Simulation summary

## CrP4 in C2/c, (001) surface, 10.6 Å film
PET-OMat-S (machine-learned potential) results
surface energy: 0.74 J/m²